Computed values

Compound, System, Theory, Remark, Activation energy (Ea) relative to the adsorbed reactant state [eV], Activation energy of the reverse reaction from the separately adsorbed products [eV]
dissociation of adsorbed N2H4 into adsorbed NH2NH and H on the Ir(211) surface precovered with 1.6 MeCp ligands per nm², surface cell area 1.82 nm², r²SCAN+rVV10//rev-vdW-DF2, the same calculation in rev-vdW-DF2 missed its lab check on clean surfaces' barriers, 0.58, 1.35